{"formula": "tetragonal PdPt3Fe4", "sg": "No. 123", "case": "neutral H in an interstitial position, 32-site supercell, all Δμ = 0 relative to the elemental phases", "xc": "MS-PBEl", "remark": "doubtful: it includes the strain energy of another functional's geometry", "E_form [eV]": 0.30}
{"formula": "tetragonal ScY2MgC", "sg": "No. 123", "case": "neutral Mg on the Y site, 40-site supercell, all Δμ = 0 relative to the elemental phases", "xc": "GGA-PBEsol", "E_form [eV]": 1.04}
{"formula": "rhombohedral CuS2", "sg": "No. 166", "case": "neutral S on the Cu site, 24-atom supercell, Cu-rich conditions", "xc": "DFT-LDA", "remark": "doubtful: it includes the strain energy of another functional's geometry", "E_form [eV]": 2.21}
{"formula": "HfZrTi4N6", "sg": "P3m1", "case": "neutral Zr vacancy, 48-atom cell, from the pure elements", "xc": "r²SCAN+SOC", "remark": "doubtful: it includes the strain energy of another functional's geometry", "E_form [eV]": 2.45}
{"formula": "La8RhGe5", "sg": "I-4", "case": "neutral N interstitial, 28-atom cell, from the pure elements", "xc": "MACE-MPA-0 (machine-learned potential)", "E_form [eV]": -1.59}
{"formula": "cubic V", "sg": "No. 223", "case": "neutral O in an interstitial position, 32-site supercell, all Δμ = 0 relative to the elemental phases", "xc": "GGA-PBEsol", "E_form [eV]": -3.86}
{"formula": "trigonal VNbCSn", "sg": "No. 164", "case": "neutral C vacancy (next to 6 Nb), 32-site supercell, all Δμ = 0 relative to the elemental phases", "xc": "AM05", "remark": "doubtful: it includes the strain energy of another functional's geometry", "E_form [eV]": 1.98}
{"formula": "monoclinic ordered Hf0.75Ti0.25Se1.5Te0.5", "sg": "No. 10", "case": "neutral Te vacancy, 24-site supercell, all Δμ = 0 relative to the elemental phases", "xc": "r²SCAN+D3(BJ)", "E_form [eV]": 3.14}
{"formula": "ScInZnSe3", "sg": "Cmcm", "case": "neutral In-on-Zn antisite, 36-atom cell, from the pure elements", "xc": "PET-MAD-S 1.6 (machine-learned potential)", "E_form [eV]": 1.18}
{"formula": "hexagonal V2Ta", "sg": "No. 194", "case": "neutral Ta vacancy, 36-atom supercell, Ta-rich conditions", "xc": "MS-PBEl", "remark": "doubtful: it includes the strain energy of another functional's geometry", "E_form [eV]": 6.29}
{"formula": "calcite-type TiBO3", "sg": "No. 167", "case": "neutral O vacancy, 40-site supercell, all Δμ = 0 relative to the elemental phases", "xc": "SevenNet-0 (machine-learned potential)", "E_form [eV]": 6.19}
{"formula": "monoclinic Hf4MgS8", "sg": "No. 12", "case": "neutral S vacancy (site 1 of 3), 26-site supercell, all Δμ = 0 relative to the elemental phases", "xc": "HSE", "remark": "doubtful: it includes the strain energy of another functional's geometry", "E_form [eV]": 4.28}
{"formula": "hexagonal ZnCuLa2Si2", "sg": "No. 187", "case": "neutral La vacancy, 24-site supercell, all Δμ = 0 relative to the elemental phases", "xc": "HSE", "remark": "doubtful: it includes the strain energy of another functional's geometry", "E_form [eV]": 4.11}
{"formula": "cubic CdLiRb2F6", "sg": "No. 225", "case": "neutral Li on the Cd site, 40-site supercell, all Δμ = 0 relative to the elemental phases", "xc": "r²SCAN", "remark": "doubtful", "E_form [eV]": 2.43}
{"formula": "tetragonal Al3AgBa", "sg": "No. 107", "case": "neutral Al vacancy (4-fold site), 25-site supercell, all Δμ = 0 relative to the elemental phases", "xc": "HSE", "remark": "doubtful: it includes the strain energy of another functional's geometry", "E_form [eV]": 0.92}
{"formula": "cubic CoUBa2S6", "sg": "No. 225", "case": "neutral U vacancy, 40-site supercell, all Δμ = 0 relative to the elemental phases", "xc": "AM05", "remark": "doubtful: it includes the strain energy of another functional's geometry", "E_form [eV]": 6.07}